{"compound": "ZnHgI4", "space_group": "P-4m2, tetragonal", "method": "vdW-DF2", "volume [Å³/atom]": 42}
{"compound": "ScNi4As2", "space_group": "P4_2/mnm, tetragonal", "method": "DFT (PBE)", "largest spin moment on one atom [μB]": 0.000}
{"compound": "Ca3Co2TiO8", "space_group": "P21", "method": "PBE+U", "calculated gap between filled and empty bands at the mesh's k-points, which can be wider than the band gap (0 if under 0.1 eV) [eV]": 0.81}
{"compound": "rock-salt LuS", "space_group": "Fm-3m", "method": "PBE+D3", "bulk modulus [GPa]": 109}
{"compound": "ZrHf2S6", "system": "two-dimensional crystal", "method": "r²SCAN+rVV10", "electron affinity [eV]": 5.2}
{"compound": "Ga2TeSe", "system": "two-dimensional crystal, in-plane εxx = εyy = +1%", "method": "LDA (VWN)", "calculated band gap [eV]": 1.1}
{"compound": "hexagonal cadmium telluride", "method": "WC", "bulk modulus [GPa]": 42, "expt.": "CdTe (cubic, F-43m): bulk modulus 42.4 GPa (298 K)"}
{"compound": "Ba3PbSn4O12", "space_group": "Pmm2, orthorhombic", "method": "DFT (PBEsol)", "calculated band gap [eV]": 1.3}